Calculated properties

| compound | space group | system | functional | remark | formation-energy difference from Al_Ni [eV] |
|---|---|---|---|---|---|
| NiSi2 | Fm-3m | Al on Si's site near Si on Ni's site | PBEsol | not checked against measurements; the real crystal may never be dilute in its defects | -0.63 |